Calculated properties

formula & theory & remark & harmonic free energy of adsorption at 10 Pa and 200 °C [eV] & harmonic free energy of adsorption at 10 Pa and 300 °C [eV] & harmonic free energy of adsorption at 10 Pa and 400 °C [eV] \\
\hline
AlHBr2 on the Al-terminated (110) surface of D0₂₃ ZrAl3 & optB88-vdW//rev-vdW-DF2 & the same calculation in rev-vdW-DF2 missed its lab check on binding energies & -0.96 & -0.69 & -0.43 \\
Al(EtCp) adsorbed on Al-terminated Ni2Al3(10-11) & r²SCAN+rVV10//rev-vdW-DF2 & the same calculation in rev-vdW-DF2 missed its lab check on binding energies & -0.79 & -0.53 & -0.26 \\